{"formula": "MgVAsO6", "sg": "Cm", "case": "at 4.5 gigapascals", "xc": "optB88-vdW", "computed min. direct gap [eV]": 2.163}
{"formula": "RbNa5S6", "sg": "Amm2", "case": "ε_biax = +1.5% in the (010) plane", "xc": "WC", "directionally averaged hole effective mass (harmonic mean) [m0]": 1.252, "E_strained − E_unstrained [meV atom⁻¹]": 1.381, "mean in-plane stress (negative in compression) [GPa]": 0.588}
{"formula": "TaPO", "sg": "P2_1/c", "xc": "AM05", "near-Fermi-level density of states (DOS, window half-width ≈ 0.4 eV) [states/eV per atom]": 0.381}
{"formula": "TaNbC", "sg": "P2/m", "case": "ε_biax = -1% in the (001) plane", "xc": "DFT-PBEsol", "atomic volume [Å³ per atom]": 13.5}
{"formula": "NbW5", "sg": "Cmmm", "case": "at 3 gigapascals", "xc": "DFT-PBEsol", "a [Å]": 3.158, "lattice parameter b [Å]": 4.469, "lattice constant c [Å]": 13.43, "crystal density [g/cc]": 17.73, "average nearest-neighbour interatomic distance [Å]": 2.718}
{"formula": "MnCoNi2B4", "sg": "Pm", "xc": "DFT-PBE", "net magnetic moment μ [μB per atom]": 0.09}
{"formula": "ErPtBi", "sg": "F-43m", "xc": "DFT-r2SCAN", "near-Fermi-level density of states (DOS, window half-width ≈ 0.2 eV) [states/eV per atom]": 0.895, "Fermi-surface average of vF [10⁵ m/s]": 1.219, "spin polarization near EF [%]": -83.19, "maximum local spin moment [μ_B]": 2.828}
{"formula": "epsilon-Ag3Sn", "case": "ε_biax = +1.6% in the (010) plane", "xc": "PBE+SOC", "near-Fermi-level density of states (DOS, window half-width ≈ 0.2 eV) [states/eV per atom]": 0.287}